DFT results

Crystal; Case; Theory; Remark; Nitrogen 1s core-electron binding-energy shift relative to N bonded to 2 C and Hf in gaseous HfCp(NMe2)3, averaged over 3 such atoms [eV]; Initial-state component of the N 1s core-level shift (CLS) with respect to N bonded to 2 C and Hf in the free HfCp(NMe2)3 molecule, averaged over the 3 such atoms [eV]; Core-hole screening contribution to the nitrogen 1s shift relative to N bonded to 2 C and Hf in gaseous HfCp(NMe2)3, mean of 3 such atoms [eV]
α-cristobalite SiO2(101) surface with 4.9 single silanol groups per nm²; "N atom (in C7H11HfN; bonded to 2 C and Hf; accepting an H bond from O) of the adsorbed product of the step O-Hf(C5H5)(NMe2)2* + H → O-Hf(C5H5)(NMe2)* + HNMe2 (earlier: HfCp(NMe2)3 binds at O-H and loses NMe2 as HNMe2), surface coverage 0.61 nm⁻²"; r²SCAN ΔSCF on r²SCAN+rVV10 geometries; "not checked against measurements; the product may have lower forms"; 0.07; 0.60; -0.53